r2SCAN+rVV10 with HSE06 band edges gives a missing selenium atom in ordered InTe0.5Se0.5 (P-6m2, hexagonal) a transition level above valence band (0/-1) of 0.62 eV and a transition level below conduction band (0/-1) of 0.08 eV.
r2SCAN with HSE06 band edges gives Mg on Cu's site in BaSrCu2Se2F2 (P4mm) (remark: further charges may be stable) a transition level above valence band (+1/-1) of 2.30 eV and a transition level below conduction band (+1/-1) of 0.23 eV.